[PBEsol] InGa2Al2As5 (R3m), (11-20) surface, 4.1 Å film: γ_surf = 0.56 J/m^2
[LDA] hcp Ge (P63/mmc), (0001) surface, 10.0 Å film: γ_surf = 0.55 J/m^2 [expt.: Ge (Fd-3m): surface energy = 1.06 J/m² ({111} implied)]
[PBE] tetragonal CoGa2(0 0 1) surface (P4/mmm), t_film = 5.7 Å: γ_surf = 1.13 J/m^2
[PET-OMat-S (machine-learned potential)] tetragonal FeMnNi2(1 0 0) surface (I-4m2), t_film = 3.5 Å (remark: not the ground state): γ_surf = 2.15 J/m^2